With ωB97X-D3(BJ), we obtain for the reactant complex for the gas-phase reaction of Si(OCH₃)₃(CH₂CH₂CH₃) with SiF(OH)(OSiH₃)₂ to give Si(OCH₃)₂(CH₂CH₂CH₃)(OSiF(OSiH₃)₂) and CH₃OH (singlet; second reactant: a molecular model of a silanol beside a fluoride; surface modeled: silica) a H-O distance (bond that the reaction forms) of 1.79 Å and a H-O Mayer bond order (bond that the reaction forms) of 0.06. Calculations on a surface Ir atom (bonded to 9 Ir, and to Cl and Ta of the adsorbate; 0.1 Å above the adsorbate-free surface's top heavy atom; one of 2 alike) beside intact adsorbed TaCl5 on bare Ir(111) (coverage 0.98 per nm²) with r²SCAN on r²SCAN+rVV10 geometries yield a Bader charge of Ir (ground state) of -0.03 e and a Bader charge of Ir (with the core hole, counting its charge) of -0.17 e. With RPBE//rev-vdW-DF2, we obtain for Cl/Mo(321) adlayer system with atomic Cl (1.11 nm² of surface per periodic cell) a mean formation energy per adsorbate (12.6 per nm², against Cl2(g)) of -1.75 eV and a mean formation energy per adsorbate (13.5 per nm², against Cl2(g)) of -1.60 eV. Calculations on Rh(111) slab with a CH₃O adsorbate layer (1.01 nm² of surface per periodic cell) with rev-vdW-DF2 (remark: at best metastable in rev-vdW-DF2) yield a mean formation energy per adsorbate (11.9 per nm², against CH4(g), H2O(g) and H2(g)) of 1.81 eV. With HSE06, we obtain for interstitial N in alpha-As2Te3 (C2/m) (remark: this charge state isn't settled) a distance from the N atom to its nearest neighbour, As (charge -1) of 1.74 Å. With HSE06 ΔSCF on r²SCAN+rVV10 geometries, we obtain for a Sn atom (in F3Sn; bonded to 3 F, and to 2 O of the surface) of reacted SnF4 (split into F3HOSn (with OH from the slab, on O) and F (on Al)) on (0001)-oriented α-Al₂O₃ with its surface hydroxylated to 15.3 bridging OH per nm² (coverage = 0.73/nm2) (remark: its lab check passed, but had no case like this; its calibration, in a metal, may not carry over; other products may be lower; less sure, as electrons probably drifted into a level that the hole pulls down) a core-level Sn 3d5/2 binding energy (from the vacuum level of the adsorbate-free surface, calibrated to one measured line) of 492.34 eV. With r²SCAN on r²SCAN+rVV10 geometries, we obtain for a C atom (bonded to 3 H and S) of intact adsorbed MeSO3H on clean Cu(111) (coverage = 1.14/nm2) a Bader charge of C (ground state) of -0.22 e, a Bader charge of C (with the core hole, counting its charge) of -1.20 e and an adsorbate's gain of Bader electrons with the core hole (which overstates the charge transfer) of 0.34. Calculations on the reaction Hf(NMe2)4 → Hf(NMe2)3* + NMe2* (Hf(NMe2)4 = tetrakis(dimethylamido)hafnium) at a full inhibitor layer of benzaldehyde (bound by benzaldehyde → C7H5O* + ½ H2; 2.5 per nm²), less one molecule per cell, on clean Ru(0001) (cell footprint 1.57 nm²) with optB88-vdW//r²SCAN+rVV10 (remark: not checked against measurements; the inhibitors move aside, over an unknown barrier) yield a transition-state energy (relative to the separated reactants) of 0.37 eV, an activation barrier (from the adsorbed state) of 1.38 eV, a shift of the transition-state energy by the inhibitor (inhibited less uninhibited surface, each at its best site) of 2.93 eV and a reaction energy (from the separated reactants to the adsorbed products) of -1.51 eV.